Computed values

## the reaction Si2H6* → SiH3SiH2* + H* on Ni/Si-terminated NiSi(111) precovered with 1.3 iPr-amd per nm², 1.54 nm² cell, iPr-amd: N,N'-diisopropylacetamidinate
optB88-vdW//rev-vdW-DF2 results
remark: not checked against measurements; an adsorbed state may be short-lived
surface reaction energy ΔE, each adsorbate in its own cell: -1.26 eV

## reaction Ti(CH3CH(CH3)O)* → Ti(CH3CH(CH2)O)* + H* on Si/Ti-terminated C54-TiSi2(131) (axes a < b < c)
optB88-vdW//rev-vdW-DF2 results
remark: this method puts whole depositions too far uphill
surface reaction energy ΔE, each adsorbate in its own cell: 0.35 eV

## N2H4(ad) → 2 NH2(ad) on Mo(110) (C6H6 precoverage: 1.7 nm⁻²), 1.75 nm² cell
RPBE//rev-vdW-DF2 results
remark: not checked against measurements
surface reaction energy ΔE, each adsorbate in its own cell: -2.55 eV

## MoH2* + H* → MoH* + H2* on Si-terminated Mo5Si3(110)
optB88-vdW//rev-vdW-DF2 results
remark: this method puts whole depositions too far uphill
surface reaction energy ΔE, each adsorbate in its own cell: 0.91 eV

## the reaction SiHCH3* → SiCH3* + H* on Si/Ti-terminated Ti5Si3(0001)
optB88-vdW//rev-vdW-DF2 results
remark: not checked against measurements; the program warned about an electronic state
surface reaction energy ΔE, each adsorbate in its own cell: -0.80 eV

## InN (10-10) surface, otherwise clean, reaction Al(CH3)2* + H* → AlCH3* + CH4(g) (elimination from an adsorbed fragment; the group's CH3 leaves with the other site's H) at two bonded surface atoms (In-H and N-Al(CH3)2), 1.61 nm² cell
rev-vdW-DF2//r2SCAN+rVV10 results
remark: not checked against measurements; the initial surface has a lower form; the surface rearranged as it relaxed
reaction energy to the separated products: -0.39 eV
reaction energy to the adsorbed products, before desorption: -0.55 eV

## reaction SiFI2* → SiFI* + I* on Si-terminated ZrSi2(021) (axes c < a < b)
RPBE//rev-vdW-DF2 results
remark: not checked against measurements
surface reaction energy ΔE, each adsorbate in its own cell: -1.02 eV

## H2O2* → OOH* + H* on Ir(111) precovered with 2.9 CH2CHCH2/nm², 1.03 nm² cell
r2SCAN+rVV10//rev-vdW-DF2 results
remark: not checked against measurements; an adsorbed state may be short-lived
surface reaction energy ΔE, each adsorbate in its own cell: -0.31 eV

## the reaction SiH3CH3* → SiH2CH3* + H* on Ru/Si-terminated CsCl-type RuSi(110) precovered with 3.1 PF3 per nm², 0.97 nm² cell
rev-vdW-DF2 results
remark: not checked against measurements; it may split as it lands
surface reaction energy ΔE, each adsorbate in its own cell: -0.15 eV

## SiH4_ad + I_ad → SiH3_ad + HI_ad on HfSi(210) (Si-terminated, b < c < a)
r2SCAN+rVV10//rev-vdW-DF2 results
remark: not checked against measurements
surface reaction energy ΔE, each adsorbate in its own cell: 1.34 eV

## Ge(100)-(2×1) slab fully F-capped at the dimers, one F per dimer atom, etch step (*Ge)2(*GeF)GeF + Cl(g) → (*Ge)2GeClF + *GeF• (Cl• breaking the Ge-Ge dimer bond), 1.28 nm² cell
rev-vdW-DF2//r2SCAN+rVV10 results
remark: not checked against measurements; without the halogen atom's spin-orbit coupling
energy change from the separated reactants to the product: -2.53 eV

## breakdown of Hf(NH)F already adsorbed on Hf/N-terminated HfN(100) into HfF* and NH*
RPBE//rev-vdW-DF2 results
remark: this method puts whole depositions too far uphill
surface reaction energy ΔE, each adsorbate in its own cell: 1.87 eV

## AlCl3F(a) → AlCl2F(a) + Cl(a) on RuAl(110)-Al/Ru
r2SCAN+rVV10//rev-vdW-DF2 results
remark: this method puts whole depositions too far uphill; the slab's lower magnetic state isn't used
surface reaction energy ΔE, each adsorbate in its own cell: -0.52 eV

## clean (111) surface of Pt, reaction NMe2* + H* → HNMe2 (ligand's removal by adsorbed hydrogen; following HNMe2 → NMe2* + H*), 1.07 nm² cell
RPBE//r2SCAN+rVV10 results
remark: not checked against measurements; its electronic state is in doubt
reaction energy to the separated products: -0.49 eV
reaction energy to the adsorbed products, before desorption: -0.92 eV
E_des of the gaseous product: 0.43 eV

## *CHCCHCHO → *CHCCHCO + *H over Rh(100)
optB88-vdW//rev-vdW-DF2 results
remark: not checked against measurements
surface reaction energy ΔE, each adsorbate in its own cell: 0.10 eV

## Si3H8(ads) → SiH3SiH2(ads) + SiH3(ads) on Si-terminated MoSi2(112) (tetragonal phase) precovered with 1.8×10¹⁴ C6H6 per cm², 1.65 nm² cell
r2SCAN+rVV10//rev-vdW-DF2 results
remark: not checked against measurements; an adsorbed state may be short-lived
surface reaction energy ΔE, each adsorbate in its own cell: -0.90 eV

## dissociation of adsorbed CH3OH into CH3O* and H* on Ru(10-15) carrying 0.6 p-cymene per nm², 1.69 nm² cell, cymene: p-cymene
r2SCAN+rVV10//rev-vdW-DF2 results
remark: not checked against measurements; the search may have missed a lower arrangement of the layer
surface reaction energy ΔE, each adsorbate in its own cell: -1.11 eV

## OH-terminated amorphous SiO2 (4.1 OH nm⁻²), reaction O-H* + O-Sn(OH)3* → (O)2Sn(OH)2* + H2O (condensation; following O-H* + SnCl4 → O-SnCl3* + HCl and then O-SnCl3* + H2O → O-SnCl2(OH)* + HCl and then O-SnCl2(OH)* + H2O → O-SnCl(OH)2* + HCl and then O-SnCl(OH)2* + H2O → O-Sn(OH)3* + HCl; the grafted Sn is bonded to one O and one OH of the surface), 1.45 nm² cell
RPBE//r2SCAN+rVV10 results
remark: not checked against measurements; one patch of a glass that a learned potential made
reaction energy to the separated products: 0.01 eV
reaction energy to the adsorbed products, before desorption: -0.43 eV
desorption energy E_des of the gaseous product: 0.44 eV

## surface decomposition of CH3CH2CH* to CH3CH2C* + H* on the Al termination of Ni2Al3(10-11)
r2SCAN+rVV10//rev-vdW-DF2 results
remark: not checked against measurements
surface reaction energy ΔE, each adsorbate in its own cell: -0.58 eV

## InGaZnO4 (amorphous), reaction Ga-O + HCl → Ga-Cl + H-O of one molecule with one Ga-O bond, at one 1.92 Å bond picked as typical, with the attacked Ga bonded to 5 O, and the leaving O to 1 Ga, 2 Zn and 1 In at angles of 102°, 105° and 109° to the bond
r2SCAN+rVV10 results
remark: this method missed its lab check on reaction energies; a learned potential made the glass; other bonds change too; the search is unsure in glasses with a metal; the molecule falls apart with no barrier; the attacked bond doesn't fully break; includes a lasting rearrangement of the glass
product-state energy with the free molecule plus empty glass as the zero of energy (negative = more stable): 0.95 eV

## hydroxylated monoclinic HfO2(-111), with 2.3 terminal OH, 2.3 bridging OH and 2.3 H2O per nm², reaction O-H* + Hf(NEtMe)4 → O-Hf(NEtMe)3* + HNEtMe (first ligand exchange), 1.31 nm² cell
r2SCAN+rVV10 results
remark: not checked against measurements
final-state energy with the by-product desorbed, referenced to the isolated reactants (best site found): -2.51 eV
reaction energy from isolated reactants to adsorbed products (before desorption): -1.70 eV

## amorphous Si40O40N18C10H14 cell representing SiOCN with 11 at.% H, reaction Si-O + HCl → Si-Cl + H-O of one molecule with one Si-O bond, mean over 3 typical bonds
rev-vdW-DF2 on r2SCAN+rVV10 geometries results
remark: the same calculation in r2SCAN+rVV10 missed its lab check on reaction energies; the glass is a bond-switching model; many such bonds gave no path; at some sites the attacked bond doesn't fully break
product-state energy with the free molecule plus empty glass as the zero of energy (negative = more stable): 1.61 eV

## the reaction Al(dmap)(CH3)2* → Al(dmap)(CH3)* + CH3* on Al-terminated NiAl(100), dmap: 1-dimethylamino-2-propoxide
rev-vdW-DF2 results
remark: this method puts whole depositions too far uphill
surface reaction energy ΔE, each adsorbate in its own cell: -0.42 eV

## *CHCCH2O → *CHCCHO + *H over Co(0001)
RPBE//rev-vdW-DF2 results
remark: not checked against measurements
surface reaction energy ΔE, each adsorbate in its own cell: -0.04 eV

## AlH3* + CuCl* -> AlH3Cl* + Cu* on Al/Cu-terminated η2 CuAl (001) (lattice parameters b < c < a)
rev-vdW-DF2 results
remark: this method puts whole depositions too far uphill
surface reaction energy ΔE, each adsorbate in its own cell: 0.06 eV

## clean (110) surface of W, reaction InMe3 → InMe2* + Me* (dissociative adsorption), 1.13 nm² cell
r2SCAN+rVV10 results
remark: not checked against measurements
E_rxn at the most stable site found (product vs. separated reactants): -3.31 eV

## otherwise uncovered (2×1) Si(001) with SB steps in the rebonded configuration, reaction Cl* + H* → HCl(g) (recombinative desorption) at the two atoms of the upper terrace's last dimer (Ge-Cl and Ge-H), 4.73 nm² cell
HSE06-D3(BJ)//r2SCAN+rVV10 results
remark: not checked against measurements; a structure isn't fully relaxed; the steps were kept buckled, though a level form with spins is lower in some methods
reaction energy to the separated products: 1.89 eV
reaction energy to the adsorbed products, before desorption: 1.72 eV
E_des of the gaseous product: 0.17 eV

## GeO2 (amorphous), reaction Ge-O + NH3 → Ge-NH2 + H-O of one molecule with one Ge-O bond, at one 1.77 Å bond picked as typical, with the attacked Ge bonded to 4 O, and the leaving O to 2 Ge at an angle of 113° to the bond
r2SCAN+rVV10 results
remark: this method missed its lab check on reaction energies; a learned potential made the glass; other bonds change too; the attacked bond doesn't fully break
product-state energy with the free molecule plus empty glass as the zero of energy (negative = more stable): 0.25 eV

## Si3H8* → SiH3SiH2SiH2* + H* over Si-terminated CoSi2(111) in the presence of 1.8 PF3 per nm², 1.12 nm² cell
rev-vdW-DF2 results
remark: not checked against measurements
surface reaction energy ΔE, each adsorbate in its own cell: -0.80 eV

## Al(CH3)3* → Al(CH3)2* + CH3* on CH3-precovered (7.8 nm⁻²) Al/Ir-terminated IrAl(110), 1.02 nm² cell
rev-vdW-DF2 results
remark: this method puts whole depositions too far uphill; an adsorbed state may be short-lived
surface reaction energy ΔE, each adsorbate in its own cell: 1.12 eV

## NH2/NH-terminated β-Si3N4(0001) (6.0 NH2/nm², 6.0 NH/nm²), etch step (*N)2(*NH)Zr(NH2) + HF(g) + H2O(g) → (*N)2(*NH)ZrF + H2O(g) + NH3(g) (HF replacing NH2, with H2O as the proton's relay; Zr in place of the reacting Si atom; the site also has a dative bond to *NH), 1.50 nm² cell
HSE06-D3(BJ)//r2SCAN+rVV10 with a ωB97M-V cluster correction results
remark: not checked against measurements
reaction energy from separated reactants to separated products: -1.37 eV
reaction energy from separated reactants to adsorbed products: -2.30 eV
energy cost of releasing both volatile products from the surface into the gas phase: 0.92 eV

## H-terminated GaP(001)-(2×2), reaction Ga(CH3)3(g) + H* → Ga(CH3)2* + CH4(g) (exchange with a surface group; the molecule's C atom bonds to the surface group's H atom, and the rest of the molecule stays on the surface) at a surface P atom, one H on each dimer, 1.18 nm² cell
HSE06-D3(BJ)//r2SCAN+rVV10 results
remark: not checked against measurements
reaction energy from separated reactants to separated products: -1.13 eV
best-site reaction energy including product desorption, from separated reactants to separated products (best of the sites found): -1.49 eV
reaction energy from separated reactants to adsorbed products, before desorption: -1.35 eV